| compound | system | theory | remark | activation barrier from the separately adsorbed reactants [eV] |
|---|---|---|---|---|
| the reaction Ru(CH2CHCHCH2)(PhEt)* + O* → Ru(PhEt)* + CH2CHCHCH2O* on Ru(10-15) precovered with 5.9 O per nm² | 1.69 nm² cell, PhEt: ethylbenzene | rev-vdW-DF2 | this method missed its lab check on clean surfaces' barriers; the layer rearranges into a higher form than its reference, and a lower one may exist; the search may have missed a lower arrangement of the layer; only an estimate, as no saddle converged | 0.45 |
| reaction Rh(cod)(Cp)* + O* → Rh(Cp)* + cyclo[CH(O)CH2CH2CHCHCH2CH2CH]* on Rh(100) | cod: 1,5-cyclooctadiene | rev-vdW-DF2 | this method missed its lab check; the path may rise further; the barrier may be too low, as DFT didn't follow the whole path; only an estimate, as no saddle converged | 2.25 |
| the reaction Ir(cod)(Cp)* + H* → Ir(cod)* + CpH* on Ir(211) precovered with 5.5 H per nm² | 1.82 nm² cell, cod: 1,5-cyclooctadiene | optB88-vdW//rev-vdW-DF2 | the same calculation in rev-vdW-DF2 missed its lab check on clean surfaces' barriers; an adsorbate's ring lies on the surface, and has nearly left its metal; the barrier may be far too high, as the path may not begin at the reactant's lowest pose; the path may rise further; the barrier may be too low, as DFT didn't follow the whole path; only an estimate, as no saddle converged | 1.34 |
| reaction MoH2(EtCp)2* + O* → MoH2(cyclo[C(CH2CH2)CHCHCHCH])(EtCp)* + OH* on Mo(110) precovered with 9.1 O per nm² | in-plane cell area 1.75 nm² | RPBE//rev-vdW-DF2 | an adsorbate's ring lies on the surface, and has nearly left its metal | 3.02 |
| reaction HfCpCl3* + SiH3* → HfCpCl2* + SiH3Cl* on Si-terminated HfSi(210) (axes b < c < a) | - | RPBE//rev-vdW-DF2 | - | 0.92 |